According to PBE+D3(BJ), a neutral sulfur self-interstitial (S$_{\mathrm{i}}$) in SbSI (antimony sulfide iodide) in Pnma (24-site supercell) has a maximum host-atom displacement Δr$_{max}$ of 1.333 Å.

According to B3LYP, Au substituting for Mg in spinel MgRh2O4 in Fd-3m (1 in 8) (remark: doubtful) has a total magnetization of the cell of 1 μB.

At the r2SCANh level, BaSrMn2O6 in P63/mmc (remark: not the ground state) shows a total magnetic moment per atom of 0.60 μ_B/atom.

At the PET-MAD-S 1.6 (machine-learned potential) level, Zn$_4$S$_2$SeTe in Pm shows an average volume per atom of 22.5 Å^3/atom.

At the rev-vdW-DF2 level, Cl substituting for S in Nb2CS2 in R-3m (1 in 14) shows a substitution energy of -0.46 eV.

At the PBE level, ZnO (zinc(II) oxide) in P4$_2$/mnm (remark: doubtful: it includes the strain energy of another functional's geometry) shows a formation energy of -1.39 eV/atom. Experimentally, ZnO (P63mc) has a formation enthalpy of -348.11 kJ/mol, or -1.8039 eV/atom (298 K).

At the SevenNet-l3i5 (machine-learned potential) level, CoNi$_3$Ge$_2$Si$_2$ in Pm shows an isotropic shear modulus μ (Hill approximation) of 46.54 GPa and a Hill Young's modulus E$_H$ of 127.6 GPa.

According to r²SCAN, the (11-20) surface plane of w-boron nitride in P6$_3$mc (t$_{film}$ = 7.7 Å) has an electron affinity χ of 2.35 eV. When BN (cubic, F-43m) is measured, the electron affinity is -0.3 eV.

At the r²SCAN level, the (110) surface of RuFe2Ni in P4/mmm (6.3 Å film) (remark: doubtful) shows a WF of 4.99 eV.

At the PBE level, rock-salt strontium selenide in Fm-3m shows a highest Γ-point phonon frequency of the simulation cell of 140.1 cm⁻¹.

At the PBE+D4 level, a substitutional cadmium impurity (Cd$_{\mathrm{In}}$) in fcc indium (1 of 27 replaced) (remark: doubtful: it includes the strain energy of another functional's geometry) shows a substitution energy of 0.12 eV.

At the PBEsol level, a neutral cobalt-site vacancy (V$_{\mathrm{Co}}$) in CoPdTe$_4$ in P2/m (24-atom supercell, referenced to the pure elements) (remark: doubtful: it includes the strain energy of another functional's geometry) shows a defect formation energy of 0.72 eV.

According to PET-OMAD-S+D3(BJ) (machine-learned potential), WMoSTe$_3$ in Pmn2$_1$ has an average volume per atom of 21.5 Å^3/atom.

According to r²SCAN, CrMnO$_4$ in P2$_1$/m has a maximum site-projected spin moment of 2.911 μB.

At the PET-OMat-S (machine-learned potential) level, the (010) surface plane of PtNiGeSi in P2$_1$/m (t$_{film}$ = 7.0 Å) shows a surface energy of 1.31 J/m^2.

At the LDA level, a sheet of Sn$_3$S$_2$Se$_4$ in Cm (2L) (remark: doubtful) shows an electron affinity χ of 5.29 eV.

At the LDA level, the (100) surface plane of YNi$_2$Si$_2$ in I4/mmm (t$_{film}$ = 6.0 Å) shows a surface energy of 2.19 J/m^2.

At the PBE level, Na$_2$BaMgN$_2$O$_8$ in P-3 shows an average volume per atom of 11.8 Å^3/atom.

According to rev-vdW-DF2, the (110) surface plane of L10 PdPt (t$_{film}$ = 5.8 Å) has a calculated band gap E$_g$ of 0.00 eV.

At the r²SCAN level, the (010) surface plane of Hf$_4$CN$_3$ in C2/m (t$_{film}$ = 8.1 Å) shows a DOS near E$_F$ (about ±0.2 eV) of 0.486 states/eV per atom.

According to r²SCAN, the (10-10) surface plane of HfZrC$_2$ in R-3m (t$_{film}$ = 4.7 Å) has a WF of 3.93 eV.

At the r²SCAN level, a neutral nitrogen-site vacancy (V$_{\mathrm{N}}$) (site 4 of 6) in Y$_2$Ga$_2$AlInN$_6$ in P1 (36-site supercell) shows a total magnetization of the cell of 1 μB and a maximum site-projected spin moment of 0.084 μB.

According to AM05, Li$_4$ZrPbO$_6$ in C2 (remark: doubtful) has a m$_h$* (harmonic average over directions) of 3.405 m_0.

At the SCAN level, Rh2Bi in Fm-3m shows a DOS near E$_F$ (about ±0.4 eV) of 0.475 states/eV per atom.